formula; space group; system; functional; remark; result
amorphous GaF3; -; ligand transfer F* + Sn(acac)2 → acac* + SnF(acac), which hands acac to a top Ga atom (originally bonded to 5 F), 1.39 nm² cell; HSE06-D3(BJ)//r2SCAN+rVV10; "r2SCAN+rVV10 missed its lab check on barriers; a lower path may exist; one site of one small amorphous model"; "intrinsic activation energy (relative to the adsorbed reactant) 0.73 eV; transition state energy with respect to the separated reactants -0.94 eV; Ea,rev (from the adsorbed products) 1.19 eV"
a-InGaZnO (In:Ga:Zn = 1:4:1); -; "O atom (bonded to 1 In, 1 Ga and 2 Zn; 2.88 Å from the defect) at an O vacancy holding one H (charge +1; as H on metal; the missing O was bonded to 1 In, 1 Ga and 1 Zn; nearest metals Ga at 2.1 Å, Zn at 2.1 Å, In at 2.7 Å, Ga at 2.7 Å and Zn at 3.1 Å)"; HSE06 on r2SCAN geometries; "such values missed their lab check; a learned potential made the glass"; ¹⁷O C_Q 1.85 MHz
CH4 adsorbed on Si-terminated PtSi(011) (axes b < a < c) precovered with 3.8 CH3 per nm²; -; 1.58 nm² surface supercell; rev-vdW-DF2; -; adsorbate C–H bond length 1.10 Å
HCl-modified AlN(0001) (8.0 HCl adsorbed per nm², top Al initially 75% NH2-capped and 25% NH3-capped); -; surface unit cell of 1.00 nm²; r2SCAN+rVV10; the polar slab has an unscreened field; change in the vacuum level from the unmodified surface, with potentials aligned deep in the slab 1.67 eV
4H-SiC; -; Al interstitial defect (Al_i), 4H, q = +1, without phonon-carrier scattering, isotropic average; PBEsol (partly with r2SCAN force constants) + T-matrix and Boltzmann transport; "the same calculation in r2SCAN missed its lab check on dopants that give free carriers; the defect's scattering is probably a little low; from a small supercell, whose images affect the defect strongly"; "threshold defect concentration (10% decrease in lattice thermal conductivity κ_lat, 300 K) 3e+18 cm^-3; threshold defect concentration (50% decrease in lattice thermal conductivity κ_lat, 300 K) 5.6e+19 cm^-3"
Al2O3/Al0.25Ga0.75N(0001); -; "Al atom (bonded to 3 N at 1.90 to 1.99 Å and 1 Ga at 2.72 Å; 1.8 Å from the defect's centre; 3.7 Å into the Al0.25Ga0.75N from the interface at the Ga face (0001) of Al0.25Ga0.75N) at an N vacancy (charge -1; 4.0 Å into the Al0.25Ga0.75N from the interface at the Ga face (0001) of Al0.25Ga0.75N) in a stack"; r2SCAN ΔSCF on HSE06 geometries; "atoms' shifts narrowly missed their lab check; one small model of the interface; the glass has partly ordered; the frozen core made Al's shifts 12% off in test molecules"; ΔEB(Al 2p) with respect to the mean EB inside the Al0.25Ga0.75N without the defect -0.49 eV
a-InGaZnO (In:Ga:Zn = 3:1:1); -; In atom (bonded to 5 O at 2.09 to 2.16 Å), no defects, quench #8; r2SCAN with semicore states; "such values missed their lab check, which had only other elements; a learned potential made the glass"; ¹¹⁵In quadrupolar coupling constant C_Q 266 MHz
amorphous Ga-Zn oxide (Ga:Zn = 1:1); -; "O atom (bonded to 1 Ga and 2 Zn; 3.03 Å from the defect) at interstitial H (charge +1; as a hydroxyl; nearest metals Zn at 2.4 Å, Zn at 2.4 Å, Zn at 2.6 Å, Ga at 2.7 Å and Zn at 2.7 Å)"; r²SCAN; "not checked against measurements; a learned potential made the glass; includes a lasting rearrangement of the glass; without the cell's charged background, about 0.2 eV higher per unit of positive charge; with the core hole its sign may differ"; "initial-state oxygen 1s core-electron binding energy minus its mean value in the film without defects -0.33 eV; O 1s binding energy shift without final-state effects, relative to the same atom in the absence of the defect -0.02 eV"
Mn_Sc at the Al3Sc(111)//Ti(0001) CSL interface; -; one impurity atom per 0.87 nm², near-coincidence match of 1:4 surface cells, in-plane rotation 0°, misfit accommodated by straining the titanium -1.6% and -1.6%; RPBE; "the same calculation in r2SCAN missed its lab check; an idealized interface, with no sites tried inside the Ti; the conductor would break within itself first"; free-surface minus interface segregation energy per solute atom (Rice-Wang, negative = embrittling), with the solute on the Ti fracture surface 2.12 eV
H_O (one H on an O site) in amorphous In-Si-Zn oxide with In:Si:Zn = 3:1:2; -; defect charge state -1, H forming bonds of 1.72 Å with Zn and of 2.07 and 2.25 Å with In, minimum H–O separation 2.68 Å; r²SCAN; "a learned potential made the glass; this method's wavenumbers just missed their lab check"; "top harmonic frequency among the H vibrations 1274 1/cm; Bader atomic charge of H -0.48 e"
ZB InP; -; Nb on the In site (Nb_In), most stable geometry for each charge state; DD-r2SCAN; -; "V_rel (q = +2, EF = VBM) 0.9 Å3; ΔV_rel (q = +2, EF = EC) 29.0 Å3; strain derivative of the defect formation energy, dE_f/dε, for biaxial tension in the (001) plane, q = +2, EF at the VBM -4 meV/%; ∂E_form/∂ε for [110] uniaxial loading with free lateral relaxation, tensile strain positive, charge +2, Fermi energy at the VBM -2 meV/%"
am-In2O3; -; "O atom (of a hydroxyl; neighbours In at 2.16 Å (which has 6 O), In at 2.19 Å (5 O), In at 2.63 Å (6 O); H at 0.978 Å; 0.98 Å from the defect) at two interstitial H from a split H2 (charge 0; as one H on metal and a hydroxyl; the metals nearest to either H are In at 1.9 Å, In at 2.1 Å, In at 2.6 Å, In at 2.6 Å and In at 3.1 Å)"; r²SCAN; "not checked against measurements; a learned potential made the glass; includes a lasting rearrangement of the glass; with the core hole its sign may differ"; "initial-state oxygen 1s core-electron binding energy minus its mean value in the film without defects 0.67 eV; O 1s binding energy shift without final-state effects, relative to the same atom in the absence of the defect 0.81 eV"
(0001)-oriented β-Si3N4 with 6.0 NH2 and 6.0 NH surface species per nm²; -; "loss peak (mostly the N-H stretch of hydrogen-bonded NH2 bonded to Hf and Si; the higher in wavenumber of 2 such) in the infrared difference spectrum (after less before, reacting groups only, field normal to the surface, 20 cm-1 line width) of the step N-H* + N-Hf(NH2)3* → (N)2Hf(NH2)2* + NH3 (earlier: HfCl4 binds at N-H and loses Cl as HCl, then NH3 replaces the grafted group's Cl with NH2, releasing HCl (three times)), 1.5 nm² supercell"; r2SCAN+rVV10; "not checked against measurements; the product may have lower forms"; lost infrared intensity, normalised to one cell and quoted for a single line of matching height 14 km/mol
hydrolysis of the Si–Ge bond in the SiGe cluster model Si(GeH3)(OH)2-GeH3 by H2O in aqueous solution; -; associative mechanism, in pure water, 6 extra water molecules treated explicitly; ωB97M-V/C-PCM//B3LYP-D4; "this method missed its lab check; the change with temperature is unreliable; ωB97M-V's barriers for Ge and SiGe are far above those from measured etch rates"; "log10 k (Eyring, per bond, k in s⁻¹, 80 °C, pure water) -0.5; log10 k (Eyring, per bond, k in s⁻¹, 160 °C, pure water) -0.1"
cubic W; Pm-3n, no. 223; Ni_i migration; PBEsol on r2SCAN geometries; "not checked against measurements; activation energies built on it missed their lab check"; migration energy for three-dimensional diffusion 0.60 eV
magnesium cluster of 5 atoms on Ru(0001) precovered with a complete H layer in fcc threefold hollows; -; no reaction with the surface; r2SCAN+rVV10; this method missed its lab check; ΔE(upright or heaped − flat-lying) 0.69 eV
substitutional N at the O site in amorphous InGaZnO4 quenched at 270 K/ps; -; O site whose first shell was Ga (1.87, 1.92 Å), In (2.18 Å) and Zn (2.22 Å), electron chemical potential at the CBM, atomic chemical potentials set by ½N2 and ½O2; HSE06; "a learned potential made the glass; not checked against measurements, and a related check on crystals missed; one site in one model; may include the glass's own relaxation"; ΔEf (charge +1) 5.04 eV
α-cristobalite SiO2(101) with 4.9 single silanols per nm²; -; band of the umbrella of CH3 bonded to Si (3 modes per cell) at the reacting site before the step O-SiMe3* + SiH2Cl2 → O-SiH2Cl* + SiMe3Cl (earlier: SiMe3(NMe2) binds at O-H and loses NMe2 as HNMe2), 1.6 nm² cell; rev-vdW-DF2; not checked against measurements; per-cell infrared absorption intensity for light polarized normal to the surface 17 km/mol
intralayer interstitial Cu in free-standing monolayer PtSe2 (1T phase); -; -; HSE06; "the same atoms are lower as another defect; such sites, shapes and spins missed their lab check"; "total spin moment, charge state +1 2 μB; nearest-neighbour Cu–Se distance in charge state +1 2.34 Å; vertical distance of Cu above the outermost atomic plane, charge +1 0.45 Å; Cu Bader charge, charge state +1 0.40 e; total spin moment, charge state 0 1 μB; nearest-neighbour Cu–Se distance in charge state 0 2.32 Å"
In at the bcc-Mo Σ17 (530)[001] symmetric tilt grain boundary; -; Mo-site substitution at the site of greatest compression, GB area per solute 0.87 nm²; r²SCAN; this method missed its lab check; segregation energy ΔE_seg from a bulk Mo substitutional site (negative if bound) 0.02 eV
Al/Cl co-substituted polar orthorhombic ZrO2, Al at 6.25% of the cation sublattice and Cl at 3.12% of the anion sublattice; -; fully relaxed, single Zr30Al2O62Cl2 SQS; r2SCAN+rVV10; -; "effective coordination number of Al 5.3; d_mean(Al), bond length 1.926 Å; effective coordination number of Zr 6.4; d_mean(Zr), bond length 2.138 Å; effective coordination number of O 3.2; d_mean(O), bond length 2.120 Å"
CCHCH2CHCCHCO/Pt(111) adsorption system; -; -; rev-vdW-DF2; -; "shortest C–Pt bond length between adsorbate and surface 1.97 Å; d_max(C-C) within the adsorbate 1.53 Å; adsorbate C–O bond length 1.20 Å"
monoclinic Ga2O3; -; Mg on the Ga site adjacent to Mg on the Ga site (Mg_Ga–Mg_Ga), charge +1, spin 3/2, on the Ga site with 6 O at a mean 2.00 Å and the Ga site with 6 O at a mean 2.00 Å, about C1 symmetry, nucleus: Mg with 6 O at 1.97 to 2.15 Å, part of the defect, 2.15 Å from the atom with the most spin; r2SCAN on HSE06 geometries; the isotropic part lacks core polarization; "A_iso(²⁵Mg) 1.25 MHz; b(²⁵Mg) = (A∥ − a)/2 0.05 MHz"
the reaction N2O* → NO* + N* on Ir(111) precovered with 1.9 hfac per nm²; -; 1.61 nm² cell, hfac: hexafluoroacetylacetonate; optB88-vdW//rev-vdW-DF2; not checked against measurements; ΔE of reaction with adsorbates at infinite separation -1.16 eV
α-PbO2-type TiO2 supercell of 16 formula units with 1 Ti replaced by Be and another 2 by Sb; -; most stable arrangement identified, cell fully relaxed at 0 GPa; LDA; "the same calculation in r2SCAN+rVV10 missed its lab check; the rutile cell is partly reconstructed; the rutile cell can't hold a distortion that may lower it; the α-PbO2-type cell is partly reconstructed; these methods wrongly put other TiO2 phases below rutile; the α-PbO2-type cell's phonons weren't tested"; energy with the rutile phase taken as zero -8.2 meV per formula unit
wurtzite GaN; -; Mg on the Ga site adjacent to Zn on the Ga site (Mg_Ga–Zn_Ga), charge 0, spin 1, about Cs symmetry, nucleus: Mg with 4 N at 2.02 to 2.09 Å, part of the defect, 2.09 Å from the atom with the most spin; PBEsol on HSE06 geometries; "probably depends on the cell's size; not a gapped ground state in this method; the isotropic part lacks core polarization"; "A_iso(²⁵Mg) 1.57 MHz; b(²⁵Mg) = (A∥ − a)/2 -0.38 MHz"
amorphous HfO2 with 6.7 F per nm²; -; Si atom (bonded to 2 N and 2 C) of intact adsorbed SiMe2(NMe2)2, coverage 0.84 per nm²; r2SCAN on r2SCAN+rVV10 geometries; "one small patch, and a learned potential made the glass; the surface is metastable, as it has a lower form"; "ground-state Bader charge of Si 2.90 e; Bader charge of Si with the core hole (hole charge included) 2.24 e; Bader electrons gained by the adsorbate upon core-hole creation (overestimates the charge transfer) 0.12"
interstitial Cl in amorphous In-Zn oxide (In:Zn = 1:3); -; -; r²SCAN; "a learned potential made the glass; not checked against measurements; a lower hop is often missed; one hop doesn't show how mobile it is"; σ over sites of the minimum single-hop migration barrier, Cl at q = -1 0.57 eV
reaction H2* → 2 H* on Al/Co-terminated CoAl(110) precovered with 14.3 Al per nm²; -; 0.91 nm² surface supercell; rev-vdW-DF2; "this method missed its lab check on clean surfaces' barriers; the clean surface's value is doubtful; it binds differently on the clean surface"; ΔΔE_TS (covered − clean, each vs. gas phase) 0.59 eV
Mg-doped InAlP2 (P-4m2, 6.25% of Al sites substituted, 6.8×10²⁰ cm⁻³); -; ordered alloy, periodic dopants in charge state q = 0, undoped lattice parameters from r2SCAN, w/o SOC; r²SCAN; the same calculation in HSE06 missed its lab check; "rigid-band optical mass of the undoped host at the same hole density 0.661 mₑ; rigid-band unscreened plasma energy of the pristine host at equal hole density 1.19 eV"
hexagonal Pd2 Si1; P-62m, no. 189; Fe2P prototype, [10-10] tensile loading, all other stresses zero; RPBE; "the same calculation in r2SCAN missed its lab check; the structure may change to another form before the highest stress; in r2SCAN an instability sets in before the peak"; ideal tensile strength (first maximum of the true stress) 11.8 GPa
hydroxylated monoclinic ZrO2(-111), with 4.5 bridging OH per nm²; -; "C atom (in C6H6N; bonded to H and 2 C, and to Zr of the surface) of the adsorbed product of the step OH* + aniline → NHPh* + H2O, coverage 0.75 per nm²"; HSE06 ΔSCF on r2SCAN+rVV10 geometries; "not checked against measurements; the product may have lower forms"; core-level C 1s binding-energy shift (relative to C bonded to H and 2 C in gaseous aniline, C-C 1.39 to 1.40 Å) -1.40 eV